Formula & Symmetry & Method & Calculated band gap [eV] \\
\hline
orthorhombic Cu2 In2 Mg1 S5 & C222_1 & DFT-HSE06 & 1.6 \\
orthorhombic Cu1 Lu1 Se3 Sr1 & Cmcm & an optimally tuned hybrid with spin-orbit coupling & 2.4 \\
Hf3Cu4Si2 & P-62m & DFT-r2SCAN & 0.0 \\
rhombohedral LiScO2 (lithium scandate) & R-3m & DFT-r2SCAN & 4.4 \\